Simulation summary

rhombohedral Co1 La2 Ni1 O6 (R3̄, no. 148) | HSE06 | calculated VBM–CBM gap 1.72 eV